4H-silicon carbide [P6$_3$mc, no. 186], Sc–Mg complex (ScSi–MgSi), 4H polytype, charge -1, spin 1, on the hexagonal site of Si and the quasi-cubic site of Si, about C1 symmetry, nucleus: C with 2 Si at 1.80 to 1.81 Å, 1 Mg at 2.09 Å and 1 Sc at 2.10 Å, with the most spin
functional: DD-PBE0 on HSE06 geometries
remark: the ground state is unsure
isotropic ¹³C hyperfine coupling a: 20.4 MHz
axial ¹³C hyperfine coupling b (A∥ = a + 2b): 25.7 MHz
net spin on the atom (in its Voronoi cell): 0.561 electrons

diamond (carbon), Be–vacancy pair (VC–BeC), charge -1, spin 1/2, about Cs symmetry, nucleus: C with 3 C at 1.50 to 1.53 Å and 1 Be at 1.81 Å, 2.97 Å from the atom with the most spin, mean of 2 alike
functional: HSE06
isotropic ¹³C hyperfine coupling a: -22.5 MHz
axial ¹³C hyperfine coupling b (A∥ = a + 2b): -6.54 MHz
net spin on the atom (in its Voronoi cell): -0.057 electrons
net s spin on the atom (in its PAW sphere): -0.004 electrons
net p spin on the atom (in its PAW sphere): -0.035 electrons